DFT results

According to DFT (r2SCAN), Ti₂ReNi₂Ga in P-3m1 has a bulk modulus of 195 GPa.

At the r2SCAN+rVV10 level, NASICON NaMo₂(PO₄)₃ shows a bulk modulus of 115 GPa.

At the DFT (r2SCAN) level, Ti₄VN₅ in I4/m shows a bulk modulus of 287 GPa.

At the DFT (r2SCAN) level, Hf₂Ta₂Cu₂Ge₂Si₄SeS in P4mm shows a bulk modulus of 144 GPa.